Within DFT-HSE06, MgPb₃SnTe₅ [R3m, no. 160] (ordering with R3m symmetry, 7% of pairs unlike) (remark: doubtful: it includes the strain energy of another functional's geometry) is found to have an energy relative to the R3m order with 29% unlike pairs of 5.470 meV/atom.
Within DFT-r2SCAN, ordered AlP₀.₄As₀.₂Sb₀.₄ [R3m, no. 160] (ordering with R3m symmetry, 43% of pairs unlike) is found to have an energy relative to the R3m order with 29% unlike pairs of 1.725 meV/atom.
In₄Al₃Sb₇ [R3m, no. 160] (ordering with R3m symmetry, 43% of pairs unlike) was studied in PET-OMat-S (machine-learned potential), where its energy relative to the R3m order with 29% unlike pairs equals -0.353 meV/atom.
Within Stillinger-Weber (force field), Hg₄Zn₃Te₇ [R3m, no. 160] (ordering with R3m symmetry, 14% of pairs unlike) is found to have an energy relative to the R3m order with 29% unlike pairs of 0.046 meV/atom.